Simulation summary

## ThAl2YO5N in Pmc2_1
HSE06 results
theoretical smallest direct band-gap energy E_g,dir: 4.81 eV

## (11-20)-oriented CaFeSnP3O12 surface in R3c
r2SCAN+U results
E_surf: 1.39 J/m^2

## CrNaTe2 in Fd-3m
r2SCAN+rVV10 results
formation enthalpy: -0.72 eV/atom

## SmBiMoO5 in C2/m
r2SCAN+rVV10 results
mass per unit volume: 7.86 g/cc
energy above the convex hull of competing phases: 108 meV atom⁻¹

## Ga4Pd3Fe in R3, double counting: fixed, bands: pbesol, kelvin: 600
PBEsol+DMFT at 600 K with a fixed double counting, paramagnetic results
theoretical paramagnetic-phase band gap from dynamical mean-field theory: 0.0 eV
mass enhancement m*/m from DFT+DMFT: 2.58
γ_DMFT per f.u.: 32.6 mJ/(mol K²)
largest long-lived local moment of the paramagnet along a single axis from dynamical mean-field theory: 1.60 Bohr magnetons
maximum DMFT instantaneous local moment √⟨m_z²⟩: 2.20 Bohr magnetons

## Mn2Ti3 in I4/mmm
r2SCAN+rVV10 results
net magnetic moment μ: 0.07 μ_B/atom

## MgScAlHfO6 in R3, (01-12) surface
r2SCAN results
remark: may be polar
E_surf: 1.70 J/m^2

## V2AlLiS6 in C2, double counting: following, bands: r2scan, kelvin: 600
r2SCAN+DMFT at 600 K results
relative spectral weight of the magnetic ions at the poorer edge of that gap: 69 %

## RuNi3Sb3 in C2/m
r2SCAN+rVV10 results
theoretical energy gap: 0.00 eV

## TcGaLaSrO6 in P-43m
HSE06 results
max. atomic moment: 1.61 Bohr magnetons
μ_0M_s: 0.15 T
energy of the lowest non-ferromagnetic order relative to the ferromagnetic state: -222.8 meV per magnetic atom

## WCrCoCaSe6 in P-1
r2SCAN results
net magnetic moment μ: 0.00 μ_B/atom

## ScFe15O24 in R-3
r2SCAN+U results
formation enthalpy: -1.80 eV/atom

## ilmenite magnesium metastannate
HSE06 results
theoretical energy gap: 4.60 eV
experimental value: MgSnO3 (phase not stated): optical gap 3.38 eV (film, direct allowed, spray-deposited from 1:1 Mg:Sn solution, annealed at 500 C, Tauc plot)

## CdScCeH7 in P-1
r2SCAN+rVV10 results
remark: the magnetic order is undecided
max. atomic moment: 0.89 Bohr magnetons
μ_0M_s: 0.11 T
absolute DOS spin polarization at E_F: 51 %
energy of the lowest non-ferromagnetic order relative to the ferromagnetic state: 0.0 meV per magnetic atom

## (20-21)-oriented wurtzite lithium bromide surface
r2SCAN results
E_surf: 0.28 J/m^2

## Ti5Zn5Sn9 in P3
the learned potential PET-MAD, at its own relaxed structure and not DFT's results
equilibrium volume predicted by a machine-learned interatomic potential: 23.45 Å³ per atom
ML-potential energy of formation for structures optimised with the same potential: -0.095 eV/atom
ΔE_MLIP vs. competing phases (all phases MLIP-relaxed): 136 meV atom⁻¹